We ran DD-r2SCAN on the Ge-N pair (GeY–NO) in cubic yttrium sesquioxide (minimum-energy configuration at every charge state) (remark: its two charges lie on unlike sites or axes; not checked against measurements) and found that its (0/-2) defect level above the top of the valence band is 5.04 eV, its linear pressure coefficient of ε(0/-2) − E_VBM is 65 meV/GPa and its pressure coefficient of EC − ε(0/-2) is -36 meV/GPa.